Calculated properties

When paraelectric lead bismuth niobate is calculated with a calculation of effective masses (r2SCAN on HSE06's structure, without spin-orbit coupling) (remark: or more), the electron effective mass in the heaviest direction is 50 m0 and the highest hole effective mass in any crystal direction is 50 m0.